crystal; symmetry; system; method; remark; result
gaseous FeI(CO)4; -; name: tetracarbonyliodoiron; ωB97X-D3(BJ); -; "R_Fe–I 2.535 Å; shortest Fe–C bond length (central atom to ligand) 1.833 Å; longest Fe–C distance from the central atom to a ligand 1.865 Å; smallest C–Fe–C bond angle 93 degrees; widest C–Fe–C angle 169 degrees; θ_min(C–Fe–I) 85 degrees"
zinc-blende Ge₀.₅Si₀.₅; -; Sn at the Ge position (Sn(Ge)), ordered approximant, zero net defect charge; r2SCAN + T-matrix and Boltzmann transport; "this method missed its lab check; the real, disordered material conducts heat much less well"; "defect density threshold for 10% suppression of κ_ph at T = 300 K 8.3e+18 cm⁻³; defect density threshold for 50% suppression of κ_ph at T = 300 K 1.4e+20 cm⁻³"
InGaZnO₄ (amorphous, low density, 5.24 g/cm³); -; "In atom (bonded to 5 O; 3.89 Å from the defect) at interstitial H (charge +1; as a hydroxyl; nearest metals Zn at 2.7 Å, Zn at 2.7 Å, Zn at 2.7 Å, Zn at 3.5 Å and In at 3.8 Å)"; r2SCAN meta-GGA; "such values missed their lab check, which had only other elements; a learned potential made the glass"; "¹¹⁵In C_Q 234 MHz; quadrupole asymmetry parameter η 0.79"
gas-phase dissociation AlMe3(OMe2) → AlMe3 + Me2O; -; -; r2SCAN-D4//ωB97X-D3(BJ); not checked against measurements; ΔE_diss(0 K) 0.84 eV
gas-phase reaction WO2I → WOI + O; -; -; rev-vdW-DF2//PBE0-D3(BJ); not checked against measurements; enthalpy of reaction at 298 K 745.1 kJ mol⁻¹
α-Al₂O₃; -; Ge at the Al position (Ge(Al)), charge state +1, free-carrier scattering neglected, defect concentration 1 × 10²⁰ cm⁻³, T = 300 K, RTA; r2SCAN + T-matrix and Boltzmann transport; "this method missed its lab check on dopants that give free carriers; the defect's scattering is probably a little low"; "phonon frequency at 50% cumulative lattice thermal conductivity 4.5 THz; MFP at the 50% point of the phonon thermal conductivity accumulation function 51 nm"
HCO(a) → CH(a) + O(a) on TiN(100)-N/Ti; -; -; optB88-vdW//rev-vdW-DF2; not checked against measurements; energy change of the surface reaction, each species adsorbed on its own -0.14 eV
CoSi₂; -; open [112̄] step on the (111) surface, structure: fluorite (C1), reconstruction: none, terrace termination: full Si-Co-Si layer, step height: one layer, vicinal surface: (132), terrace width: 7.5 Å, edge termination: third lowest in PBEsol energy at mid-range μ, least coordinated atom: Co (CN 4), Si deficiency relative to bulk and terraces: 1 per period; DFT (PBEsol); such dipoles came out smaller than the few measured ones; dipole moment per step-edge period μ_step (positive for a work function decrease) 0.733 D
amorphous Si₃N₄ with 4.3×10¹⁴ cm⁻² NH₂ and 4.3×10¹⁴ cm⁻² NH; -; "reaction N-H* + MoCl5 → N-MoCl4* + HCl at a full inhibitor layer of butylamine (bound by BuNH2 → C4H11N*; 1.7 per nm²), 1.16 nm² surface unit cell"; HSE06-D3(BJ)//r2SCAN+rVV10; "not checked against measurements; an unconfirmed saddle; its edge-sharing tetrahedra may be unusually reactive; one patch of a glass that a learned potential made; the slab has a lower form"; "E_TS relative to the separated reactants -1.84 eV; E_TS(inhibited) − E_TS(uninhibited), each at its best site -0.57 eV"
W; Im3̄m, cubic; Os substituting for W at the unstable stacking fault for 1/2[11̄1] slip on (110); PBEsol on r2SCAN geometries; not checked against measurements; ΔE_seg (site adjacent to the fault plane, nearest position, negative = segregation favored) -0.656 eV
the gas-phase ion-pair formation e⁻ + TaCl2(OMe) → TaCl(OMe)⁺ + Cl⁻ + e⁻; -; -; r2SCAN-D4//ωB97X-D3(BJ); not checked against measurements; 0 K thermochemical limit for the reaction 8.32 eV
alpha-quartz SiO2; P3221; Be on Si's site, net spin 1 μB at charge +1 and 0 μB at charge 0; DD-r2SCAN; "the same atoms are lower as another defect; the spin is unsure; such values missed their lab check"; emission bandwidth at 0 K for electron capture by a center of charge +1 0.75 eV
Mo(CO)_ads → Mo_ads + CO_ads step on the Si-terminated Mo₃Si(110) surface; -; -; RPBE//rev-vdW-DF2; an earlier saddle may be higher; E_a from the adsorbed reactant 0.57 eV
Si(100) slab with H surface coverage of 5.1 atoms per square nanometre, built from the bare p(2×2) surface with buckled dimers; -; surface unit cell of 1.18 nm²; HSE06//r2SCAN+rVV10; r2SCAN+rVV10 missed its lab check on level shifts; change in the vacuum level from the unmodified surface, with potentials aligned deep in the slab -0.30 eV
the reaction Mo(N(CH3)2)2* + H* → Mo(N(CH3)2)* + HN(CH3)2* on Si-terminated tetragonal MoSi2(112); -; -; r2SCAN+rVV10//rev-vdW-DF2; this method puts whole depositions too far uphill; energy change of the surface reaction, each species adsorbed on its own 0.68 eV
monoclinic Ga₂O₃; -; Nb at the Ga position (Nb(Ga)), octahedrally coordinated Ga site, q = +2, defect density 1e20 cm⁻³, without phonon-carrier scattering, orientation-averaged; PBEsol (partly with r2SCAN force constants) + T-matrix and Boltzmann transport; "the same calculation in r2SCAN missed its lab check on dopants that give free carriers; the defect's scattering is probably a little low"; "thermal conductivity (lattice part, 200 K) 20.5 W/m·K; thermal conductivity (lattice part, 400 K) 10.4 W/m·K; thermal conductivity (lattice part, 600 K) 7.06 W/m·K"